Calculated properties

CuHfSn (I4/mmm, #139), point defect Pb_{Sn}, 1/10 substitution | DFT-HSE06 | substitution energy E_sub 0.84 eV